Calculated properties

* bare tungsten(110), trimethylamine adsorbed, 10 Pa gas pressure, 1.13 nm² cell: transition-state theory on optB88-vdW//r2SCAN+rVV10 (remark: not checked against measurements) lg θeq for molecular adsorption at 250 °C, with no reactions considered -1.3
* amorphous SiO2 with 4.1 OH per nm², (1-ethyl-1,4-cyclohexadiene)(ethylbenzene)ruthenium adsorbed on a full inhibitor layer of bis(dimethylamino)dimethylsilane (bound by SiMe2(NMe2)2 + H* → SiC4H12N* + C2H7N; 2.1 per nm²), 1.45 nm² cell, gas at 10 Pa: transition-state theory on optB88-vdW//r2SCAN+rVV10 (remark: not checked against measurements; one patch of a glass that a learned potential made; the slab has a lower form; with estimated vibrations) lg θeq for molecular adsorption at 250 °C, with no reactions considered -4.4
* bare Ru(0001), RuO4 adsorbed on a full inhibitor layer of iodoethane (bound by EtI → C2H4* + I* + ½ H2; 2.5 per nm²), less one molecule per cell,, 1.57 nm² cell, gas at 10 Pa: transition-state theory on r2SCAN+rVV10 (remark: not checked against measurements; with estimated vibrations) lg θeq for molecular adsorption at 250 °C, with no reactions considered 0.0
* amorphous Si3N4 with 4.3 NH2 and 4.3 NH per nm², carrying the product of Ru(tmm)(CO)3 → Ru(tmm)(CO)2* + CO, H2 adsorbed, 1.16 nm² cell, gas at 10 Pa: transition-state theory on r2SCAN+rVV10 (remark: not checked against measurements; one patch of a glass that a learned potential made; the slab has a lower form) lg θeq for molecular adsorption at 250 °C, with no reactions considered -7.9